BaFe2Se3 (Pm)
functional: r2SCAN+rVV10 and PBEsol+U
electronic part of the relative permittivity (ε$_{el}$): 10.3
vibrational part of the static dielectric constant: 10.0
index of refraction: 3.21
birefringence Δn: 0.881
reflectance in the transparent region below the gap: 0.276
α$_{el}$: 26.7 Å³ per formula unit

BaFe$_2$S$_3$ (Pm, No. 6)
functional: r2SCAN and PBEsol+U
electronic part of the relative permittivity (ε$_{el}$): 8.65
index of refraction: 2.94
birefringence Δn: 0.941
reflectance in the transparent region below the gap: 0.242
α$_{el}$: 23.1 Å³ per formula unit